r2SCAN gives AlN$_4$Sc$_3$ (Pmmm) (ε$_{biax}$ = +0.75% in the (100) plane) a theoretical smallest valence-to-conduction band gap at the same k-point of 0.731 eV.

PET-OMat-S (machine-learned potential) gives NbMoN2 (R-3m) a minimum optical phonon frequency ω$_{min}$ at the Γ point (imaginary modes negative) of -242.2 cm⁻¹.

PBE gives hexagonal Na3Sb (P63/mmc) a theoretical smallest valence-to-conduction band gap at the same k-point of 0.450 eV. As measured, it has a band gap of 1.1 eV (hexagonal, Na3As type, n-type).

PET-MAD-S 1.6 (machine-learned potential) predicts that AlGaHfMoO$_8$ (Cm) (ε$_{biax}$ = +2.4% in the (010) plane) has an elastic strain energy of 12.63 meV/atom and an average of the two in-plane principal stresses (tension taken as positive) of 6.460 GPa.

r2SCAN gives Ag$_2$CoO$_7$V$_2$ (P$\bar{4}$2$_1$m) a theoretical gap between occupied and unoccupied bands at the sampled k-points (may overestimate the band gap, reported as 0 below 0.1 eV) of 1.46 eV.

PBE predicts that GeNiPtSi (Pm) (ε$_{biax}$ = -1% in the (010) plane) has a mean atomic volume of 14.5 A^3/atom.

GFN1-xTB (tight binding) gives GeSi$_{11}$ (Cm) (ε$_{biax}$ = +1.2% in the (001) plane) a mean atomic volume of 22.5 A^3/atom.

PBEsol predicts that CdHg$_2$S$_3$ (Cm) has a ΔH$_f$ of -0.36 eV per atom.

SevenNet-0 (machine-learned potential) predicts that yttrium orthocobaltite (R3c) has a bulk modulus B$_0$ of 38 GPa.

PBE+D3 gives CGeRb$_4$S$_2$Si$_2$ (Cm) (uniaxial ε_[100] = +2.4%, ε$_⊥$ = 0) (remark: doubtful) a hole conductivity effective mass (directional harmonic mean) of 1.861 mₑ.

r2SCAN gives Ga$_2$InP$_3$ (Imm2) (lattice fixed to that of InGa$_2$As$_3$) an average nearest-neighbor distance of 2.477 angstrom and an average P-site bond length (4 nearest neighbors) of 2.520 angstrom.

rSCAN predicts that AlGa$_3$P$_4$ (Amm2) (at 6 gigapascals) has a mean atomic volume of 19.4 A^3/atom.

SevenNet-0 (machine-learned potential) gives Co$_8$Nb$_2$TaTi (P3m1) (remark: without LO-TO splitting) a top zone-centre optical mode of 320 cm⁻¹.

PET-MAD-S 1.6 (machine-learned potential) gives CuAu-type As$_2$GaIn a ΔH$_f$ of -0.39 eV per atom.

r2SCAN gives aluminium nitride a theoretical energy gap of 4.94 eV. In the lab, AlN (P63mc) shows a band gap of 6.2 eV (2H, 300 K).

PBE+D3(BJ) gives MoNbS$_2$Se$_2$ (P3m1) (-3.6% equibiaxial strain in (0001), other strain components zero) a mean density of states in a window of roughly ±0.2 eV centred on E$_F$ of 0.479 states/eV per atom, an elastic strain energy of 39.40 meV/atom and an average of the two in-plane principal stresses (tension taken as positive) of -9.566 GPa.